DFT results

the aqueous oxidation of the Si-Ge bond of SiF3-Ge(GeH3)3 (a cluster model of SiGe) by HO2⁻, 3 further explicit waters, etchant at 1 mol/L, multistep oxidation by LC-ωPBE-D3(BJ)/SMD//B3LYP-D4 (remark: this method missed its lab check; no saddle was found, so a constrained structure stands in for it) → G(TS1) − G(separated reactants) for Si–O formation at 25 °C 28.0 kJ mol⁻¹
Si–Ge scission in SiGe by F⁻(aq) with NH4⁺(aq) (cluster model: SiH(GeH3)2-GeH3), associative reaction path, 1 M etchant as a preformed complex, 3 added explicit waters by ωB97M-V/C-PCM//B3LYP-D4 (remark: this method missed its lab check; no saddle was found, so a constrained structure stands in for it; in ωB97M-V/SMD it lies below a neighboring minimum, so is no barrier from that side) → G(TS1) − G(separated reactants) for Si–F formation at 25 °C 52.9 kJ mol⁻¹
SiH2F-SiH3 silicon model cluster with its Si-Si bond oxidized by CH3C(O)OOH + HF in aqueous solution, multi-step oxidation pathway, 3 extra explicit waters, 1 mol L⁻¹ pre-associated etchant by PBE0-D3(BJ)/SMD//B3LYP-D4 (remark: this method missed its lab check; in ωB97M-V/SMD it lies below a neighboring minimum, so is no barrier from that side) → Gibbs free energy of the first transition state (Si-O bond formation and H transfer) relative to the separated reactants at 25 °C 26.4 kJ mol⁻¹
the aqueous cleavage of the Si-N bond of Si(OH)3-NH2 (a cluster model of silicon nitride) by H3PO4, 6 further explicit waters, etchant at 1 mol/L, associative path by LC-ωPBE-D3(BJ)/SMD//B3LYP-D4 (remark: this method missed its lab check; the vibrations don't confirm a saddle) → G(TS1) − G(separated reactants) for Si–O formation at 25 °C 0.1 kJ mol⁻¹
breaking of the Si-N bond of the SiN_x model cluster Si(NH2)2(OH)-NH2 by the H3PO4/H3O⁺ pair in water, associative reaction path, 1 M etchant as a preformed complex, 3 added explicit waters by LC-ωPBE-D3(BJ)/SMD//B3LYP-D4 (remark: this method missed its lab check; no saddle was found, so a constrained structure stands in for it) → G(TS1) − G(separated reactants) for Si–O formation at 25 °C -27.0 kJ mol⁻¹
OH⁻-mediated Si–N bond breaking in the SiF3-N(SiH3)2 cluster model of silicon nitride in water, with 2 extra explicit water molecules and 1 M etchant, via an associative route by r2SCAN-D4/SMD//B3LYP-D4 (remark: this method missed its lab check; no saddle was found, so a constrained structure stands in for it; in ωB97M-V/SMD it lies below a neighboring minimum, so is no barrier from that side) → Gibbs free energy of the first transition state (Si-O bond formation and H transfer) relative to the separated reactants at 25 °C 30.2 kJ mol⁻¹
Ga-O bond-breaking reaction in wet etching of Ga silicate by aqueous H3PO4 (cluster model Ga(OH)2(H2O)-OSi(OH)3), 3 additional explicit waters, etchant concentration 1 mol/L, via initial coordination of the entering group to the metal by r2SCAN-D4/SMD//B3LYP-D4 (remark: this method missed its lab check; in ωB97M-V/SMD it lies below a neighboring minimum, so is no barrier from that side; includes the metal's uptake of water; the metal may hold too few waters; forms with a further bridge, which can be much lower, were left out) → Gibbs free energy of the first transition state (Ga-O bond formation and H transfer) relative to the separated reactants at 25 °C -14.4 kJ mol⁻¹, ΔG‡ for H transfer via TS3 measured from the separated reactants at 25 °C -48.9 kJ mol⁻¹
solution-phase oxidation of the Ge-Ge linkage of GeH(GeH3)(OH)-GeH3 (a molecular cluster representing germanium) by CH3C(O)OOH together with HF in water, multi-step oxidation pathway, 3 extra explicit waters, 1 mol L⁻¹ pre-associated etchant by PBE0-D3(BJ)/SMD//B3LYP-D4 (remark: this method missed its lab check; the vibrations don't confirm a saddle) → Gibbs free energy of the first transition state (Ge-O bond formation and H transfer) relative to the separated reactants at 25 °C 42.7 kJ mol⁻¹
aqueous oxidation of the Si-Si bond of Si(OSiH3)(SiH3)(OH)-SiH3 (a cluster model of silicon with oxygen) by peracetic acid, multistep oxidation in 1 M etchant with 3 extra explicit solvent waters by ωB97M-V/C-PCM//B3LYP-D4 (remark: this method missed its lab check; no saddle was found, so a constrained structure stands in for it) → G(TS1) − G(separated reactants) for Si–O formation at 25 °C 85.2 kJ mol⁻¹
Sn–O bond cleavage in Sn(OH)F2-OSn(OH)3 (a cluster model of SnO2) by HF together with H3O⁺ in aqueous solution, via initial addition of the incoming ligand to the metal, 1 M etchant as a preformed complex, 3 added explicit waters by LC-ωPBE-D3(BJ)/SMD//B3LYP-D4 (remark: this method missed its lab check; the vibrations don't confirm a saddle; includes the metal's uptake of water; the metal may hold too few waters; forms with a further bridge, which can be much lower, were left out) → Gibbs free energy of the first transition state (Sn-F bond formation and H transfer) relative to the separated reactants at 25 °C -107.0 kJ mol⁻¹
Ti–N bond scission by HCl(aq) in the Ti(OH)3-NH2 cluster model of an oxidized Ti nitride surface, via initial addition of the incoming ligand to the metal, 1 M etchant as a preformed complex, 3 added explicit waters by ωB97M-V/C-PCM//B3LYP-D4 (remark: this method missed its lab check; includes the metal's uptake of water; the metal may hold too few waters) → G(TS1) − G(separated reactants) for Ti–Cl formation at 25 °C -54.9 kJ mol⁻¹, relative Gibbs energy ΔG of the intermediate (bond uncleaved, incoming non-water group bound to the metal, 25 °C, separated reactants as zero) -67.4 kJ mol⁻¹, Gibbs energy at 25 °C of the second transition state, where the titanium–nitrogen bond breaks, referenced to infinitely separated reactants -28.0 kJ mol⁻¹
the aqueous cleavage of the Si-O bond of Si((CH2)3NH2)(OH)2-OSiH3 (a cluster model of a low-k film or a silane's monolayer) by H3PO4, 3 further explicit waters, etchant at 1 mol/L, associative path by PBE0-D3(BJ)/SMD//B3LYP-D4 (remark: this method missed its lab check; in ωB97M-V/SMD it lies below a neighboring minimum, so is no barrier from that side) → G(TS1) − G(separated reactants) for Si–O formation at 25 °C 13.5 kJ mol⁻¹